Calculated properties

silicon at the symmetric [1-10] tilt boundary Σ3 (112) of fcc rhodium, number of solute atoms per unit GB area = 1.41 nm⁻² by RPBE (remark: the same calculation in r2SCAN missed its lab check) => segregation energy at the most stable site, relative to the most stable site in bulk Rh (negative = bound) -0.40 eV
C diffusion along the coincidence interface of Rh(111) with O-terminated α-quartz SiO2(0001), commensurate 13:4 interface supercell, rotated 13.9°, SiO2 strained -1.5%/-1.5% by RPBE (remark: the same calculation in r2SCAN missed its lab check; an idealized interface) => ΔE for moving the solute from its most stable bulk Rh site to the segregation site (negative = downhill) -0.87 eV
migration of oxygen in the plane of the coincidence interface between Rh(111) and the Ti-terminated (111) face of TiN, commensurate 16:13 interface supercell, rotated 13.9°, TiN strained -0.4%/-0.4% by RPBE (remark: the same calculation in r2SCAN missed its lab check; an idealized interface) => ΔE for moving the solute from its most stable bulk Rh site to the segregation site (negative = downhill) -2.61 eV
O diffusion along the coincidence interface of Rh(111) with Ta-terminated WC-type TaN(0001), matched at 16:13 surface cells, rotated by 13.9°, TaN strained by 1.5% and 1.5% by GGA-PBEsol (remark: the same calculation in r2SCAN missed its lab check; an idealized interface) => ΔE for moving the solute from its most stable bulk Rh site to the segregation site (negative = downhill) -3.65 eV